Crystal, System, Functional, Remark, Result
a Si vacancy near the interface of SiO2 on the polar faces of 4H-SiC (model 3), "5.8 Å into the 4H-SiC from interface 1, the Si face, (0001), of 4H-SiC against SiO2, at a site bonded to 4 C", TASK, one site in one model; the defect moves or rebonds away from this site; includes a wider rearrangement of the stack; the same calculation in HSE06 missed its lab check, effective correlation energy U for defect charge q = +1 0.76 eV; effective correlation energy U for defect charge q = 0 -0.76 eV
one N atom replacing one O atom in amorphous Ga-Zn oxide (Ga:Zn atomic ratio 2:1), "at an O site originally bonded to Ga at 1.83 Å, Ga at 1.84 Å, Zn at 2.02 Å", HSE06, "a learned potential made the glass; not checked against measurements, and a related check on crystals missed; a single hole may be bound too weakly; one site in one model", effective two-electron correlation energy (U_eff) 1.21 eV
C interstitial close to the Si(001)/Si₄O₅N₂ interface, "0.7 Å into the Si from interface 2, bonded to 1 H + 3 Si at charge +2, bonded to 3 Si at charge -2", TASK, one site in one model; includes a wider rearrangement of the stack; its rebonding leaves an atom further out short of a bond; the defect moves or rebonds away from this site; the same calculation in HSE06 missed its lab check, effective correlation energy U for defect charge q = 0 1.59 eV
N substituting for O near the a-Al₂O₃/a-InGa₃Zn₂O₈ interface, "6.3 Å into the amorphous InGa3Zn2O8 from interface 1, at a site bonded to 1 Ga + 2 In + 1 Zn", HSE06, one site in one model; includes a wider rearrangement of the stack; a lower state of another sort isn't counted; not converged with the cell's size; an unsure charge correction; this method missed its lab check, effective correlation energy U for defect charge q = +4 -0.08 eV
N substituting for O near the a-HfO₂/a-InGaZn₄O₇ interface, "5.5 Å into the amorphous HfO2 from interface 2, at a site bonded to 4 Hf", r2SCAN, one site in one model; includes a wider rearrangement of the stack; not converged with the cell's size; the same calculation in HSE06 missed its lab check, effective correlation energy U for defect charge q = +4 0.07 eV; effective correlation energy U for defect charge q = +3 0.00 eV; effective correlation energy U for defect charge q = +2 0.14 eV; effective correlation energy U for defect charge q = +1 0.03 eV; effective correlation energy U for defect charge q = 0 -0.84 eV
As vacancy near the pseudomorphic In₀.₅Ga₀.₅As/InP(001) interface, "3.7 Å into the In0.5Ga0.5As from interface 1, at a site bonded to 2 Ga + 2 In", HISS, one site in one model; the same calculation in HSE06 missed its lab check, effective correlation energy U for defect charge q = +2 -0.58 eV; effective correlation energy U for defect charge q = +1 1.35 eV
N_O in amorphous In-Ga-Zn-O (In:Ga:Zn = 2:3:1), "at an O site originally bonded to Ga at 1.81 Å, Ga at 1.87 Å, In at 2.25 Å", HSE06 (relaxed in HSE06), "a learned potential made the glass; not checked against measurements, and a related check on crystals missed; one site in one model", effective two-electron correlation energy (U_eff) -0.78 eV
near-interfacial H_i defect in the SiO₂-on-Si(001) structure (model #2), "3.9 Å into the amorphous SiO2 from interface 1, bonded to 1 H at charge +1, bonded to 1 H at charge -1", HSE06, one site in one model; its rebonding leaves an atom further out short of a bond; the defect moves or rebonds away from this site; this method missed its lab check, effective correlation energy U for defect charge q = 0 0.67 eV
interstitial O near the a-Al₂O₃/a-In₃GaZn₂O₈ interface, "2.9 Å into the amorphous Al2O3 from interface 2, bonded to 2 Al + 1 In at charge +2, bonded to 2 Al + 1 Zn at charge -2", r2SCAN, one site in one model; includes a wider rearrangement of the stack; the defect moves or rebonds away from this site; not converged with the cell's size; its depth differs with its charge; the same calculation in HSE06 missed its lab check, effective correlation energy U for defect charge q = -1 -0.75 eV
Si on C's site near the interface of Al2O3 on 4H-SiC(0001), "3.2 Å into the 4H-SiC from interface 2, the C face, (000-1), of 4H-SiC against Al2O3, at a site bonded to 4 Si", HISS, one site in one model; the same calculation in HSE06 missed its lab check, effective correlation energy U for defect charge q = +1 0.66 eV; effective correlation energy U for defect charge q = 0 2.93 eV; effective correlation energy U for defect charge q = -1 -1.22 eV
In vacancy near the interface of Al₂O₃ on In-terminated InP(001), "0.2 Å into the InP from interface 1, the upper cation-terminated (001) face of InP against Al2O3, at a site bonded to 3 O + 2 P", HISS, one site in one model; the defect moves or rebonds away from this site; includes a wider rearrangement of the stack; not converged with the cell's size; the same calculation in HSE06 missed its lab check, effective correlation energy U for defect charge q = 0 -2.09 eV
interstitial H at the interface between SiO₂ and Si₀.₇₅Ge₀.₂₅(001) strained to the Si lattice, "1.0 Å into the amorphous SiO2 from interface 2, bonded to 1 O at charge +1, bonded to 1 Si at charge -1", TASK, one site in one model; its rebonding leaves an atom further out short of a bond; the same calculation in HSE06 missed its lab check, effective correlation energy U for defect charge q = 0 0.53 eV
Al vacancy in the near-interface region of Si₃N₄ on polar-face Al₀.₂₅Ga₀.₇₅N, "5.8 Å into the Al0.25Ga0.75N from interface 1, the metal face, (0001), of Al0.25Ga0.75N against Si3N4, at a site bonded to 4 N", HSE06, one site in one model; this method missed its lab check, effective correlation energy U for defect charge q = -1 0.38 eV; effective correlation energy U for defect charge q = -2 0.46 eV
Ga vacancy near the interface of a HfO₂ layer on a GaAs(110) substrate, "1.1 Å into the GaAs from interface 2, the lower (110) face of GaAs against HfO2, at a site bonded to 3 As + 1 O", HISS, one site in one model; the defect moves or rebonds away from this site; the same calculation in HSE06 missed its lab check, effective correlation energy U for defect charge q = 0 0.33 eV
an O vacancy near the interface of amorphous Al2O3 on ZnO(11-20), "0.8 Å into the amorphous Al2O3 from interface 2, at a site bonded to 2 Al + 1 Zn", r2SCAN, one site in one model; includes a wider rearrangement of the stack; not converged with the cell's size; a lower structure may be missing; the same calculation in HSE06 missed its lab check, effective correlation energy U for defect charge q = +1 -1.26 eV
near-interfacial V_O center in the Al₂O₃ (amorphous)/β-Ga₂O₃(-201) stack, "3.3 Å into the β-Ga2O3 from interface 1, at a site bonded to 3 Ga", TASK, one site in one model; the same calculation in HSE06 missed its lab check, effective correlation energy U for defect charge q = +1 -0.34 eV